DFT results

According to DFT-PBEsol, a NaSnN(11-20) slab (P63mc) (slab thickness = 8.3 Å) has a mean NN distance of 2.188 Å, a separation of the film's two opposite outermost atomic planes of 7.786 Å and a minimum interatomic distance of 2.009 Å.
At the DFT-PBE level, the (100) surface of TiMo (Cmmm) (7.9 Å film) shows a mean NN distance of 2.600 Å, a separation of the film's two opposite outermost atomic planes of 6.250 Å and a minimum interatomic distance of 2.544 Å.
According to DFT (LDA), an AlNbO4(100) slab (Cmmm) (slab thickness = 9.5 Å) (remark: doubtful) has a mean NN distance of 1.856 Å.
According to DFT-PBEsol, the (110) surface of L10 FeNi (P4/mmm) (8.7 Å film) has a mean NN distance of 2.442 Å, a separation of the film's two opposite outermost atomic planes of 6.974 Å and a minimum interatomic distance of 2.426 Å.
According to DFT (LDA), a beta-Si3N4(0001) slab (P63/m) (slab thickness = 7.2 Å) has a mean NN distance of 1.673 Å, a separation of the film's two opposite outermost atomic planes of 6.354 Å and a minimum interatomic distance of 1.602 Å.
According to PBE+D3(BJ), a 2D form of HfTaSe4 (C2/m) (layer number N = 1) has a mean NN distance of 2.619 Å, a thickness excluding van der Waals radii of 3.275 Å, an a of 3.582 Å and a unit-cell parameter b of 6.223 Å.
At the DFT-PBE level, a FeCo2Zn(110) slab (P4/mmm) (slab thickness = 8.1 Å) shows a mean NN distance of 2.407 Å, a separation of the film's two opposite outermost atomic planes of 6.470 Å and a minimum interatomic distance of 2.367 Å.
According to DFT-r2SCAN, a HfTiN(010) slab (Cmmm) (slab thickness = 7.5 Å) has a mean NN distance of 2.121 Å, a separation of the film's two opposite outermost atomic planes of 6.495 Å and a minimum interatomic distance of 2.089 Å.
At the DFT-r2SCAN level, a KO3Br(11-20) slab (R3m) (slab thickness = 8.9 Å) shows a mean NN distance of 1.887 Å, a separation of the film's two opposite outermost atomic planes of 7.880 Å and a minimum interatomic distance of 1.658 Å.
According to DFT-PBE, a TaVC(11-20) slab (P3m1) (slab thickness = 6.1 Å) has a mean NN distance of 2.026 Å, a separation of the film's two opposite outermost atomic planes of 4.511 Å and a minimum interatomic distance of 1.935 Å.
At the DFT-PBE level, the (0001) surface of heazlewoodite (Ni3S2) (slab thickness = 9.5 Å) shows a mean NN distance of 2.223 Å, a separation of the film's two opposite outermost atomic planes of 8.445 Å and a minimum interatomic distance of 2.177 Å.
At the DFT-PBE level, a thin (111)-oriented layer of Ag3In (approx. thickness 10 Å, Li instead of the outermost Ag) shows a mean NN distance of 2.860 Å, a thickness excluding van der Waals radii of 7.199 Å and a minimum distance d_min from a substitution site to any atom in the rest of the slab of 2.843 Å.
According to DFT-PBEsol, a FePtSi2(001) slab (P21) (slab thickness = 4.7 Å) (remark: doubtful) has a mean NN distance of 2.320 Å, a separation of the film's two opposite outermost atomic planes of 2.831 Å and a minimum interatomic distance of 2.286 Å.
At the DFT-PBEsol level, a Li2Sn5(100) slab (P4/mbm) (slab thickness = 15.3 Å) shows a mean NN distance of 2.974 Å, a separation of the film's two opposite outermost atomic planes of 13.90 Å and a minimum interatomic distance of 2.900 Å.
According to DFT-PBEsol, an epsilon-Ag3Sn(100) slab (slab thickness = 4.8 Å) has a mean NN distance of 2.914 Å, a separation of the film's two opposite outermost atomic planes of 2.540 Å and a minimum interatomic distance of 2.906 Å.
At the DFT-PBEsol level, an Y2HfSiO7(010) slab (Cm) (slab thickness = 9.2 Å) shows a mean NN distance of 1.849 Å, a separation of the film's two opposite outermost atomic planes of 8.157 Å and a minimum interatomic distance of 1.621 Å.